formula; symmetry; case; functional; mean atomic volume [Å³ per atom]
W₂CSi; Pmc2₁; -; HSE; 12
TaAu₃; P4/mmm; -; HSE12s; 17
MgIn2Se2S2; P1; -; DFT-LDA; 26
Ba₃As₂P₄N₈O₆; P-1; -2.4% uniaxial deformation along [001]; MACE-MPA-0 (machine-learned potential); 14